{"compound": "ScTi9N9", "space_group": "P-1", "method": "DFT (r2SCAN)", "calculated band-gap energy [eV]": 0.00}
{"compound": "TlBr2Cl", "space_group": "Pnna", "method": "hybrid DFT (HSE06)", "calculated band-gap energy [eV]": 2.20}
{"compound": "Ga16RhSn6SbO40", "space_group": "P1", "method": "r2SCANh", "calculated band-gap energy [eV]": 2.01}
{"compound": "Li3Ga2N3", "space_group": "R-3m", "method": "hybrid DFT (HSE06)", "calculated band-gap energy [eV]": 1.96}
{"compound": "NiPt2Ag2", "space_group": "R-3m", "method": "r2SCAN+rVV10", "calculated band-gap energy [eV]": 0.00}
{"compound": "ordered CuAlTe1.5Se0.5", "space_group": "C2", "method": "DD-r2SCANH with spin-orbit coupling", "calculated band-gap energy [eV]": 2.04}
{"compound": "ordered Ge0.75Si0.25O2", "space_group": "P3_121", "method": "DD-r2SCANH with spin-orbit coupling", "calculated band-gap energy [eV]": 8.10}
{"compound": "Ag16CdIn15Se16S15I", "space_group": "P1", "method": "HSEsol", "calculated band-gap energy [eV]": 1.15}
{"compound": "Rb10K9In(N3)20", "space_group": "P1", "method": "hybrid DFT (HSE06)", "calculated band-gap energy [eV]": 4.48}
{"compound": "K2NiS2", "space_group": "Immm", "method": "hybrid DFT (HSE06)", "calculated band-gap energy [eV]": 2.59}
{"compound": "AgBO2", "space_group": "Cc", "method": "DD-RSH-CAM with spin-orbit coupling", "calculated band-gap energy [eV]": 4.55}
{"compound": "Li2CeCl6", "space_group": "P4_2/mnm", "method": "DD-r2SCANH with spin-orbit coupling", "calculated band-gap energy [eV]": 3.85}